Simulation summary

Within BEEF-vdW, Mn₂CdBr₆ (P-31m) (remark: doubtful: it includes the strain energy of another functional's geometry) is found to have a formation energy per atom of -1.04 eV per atom.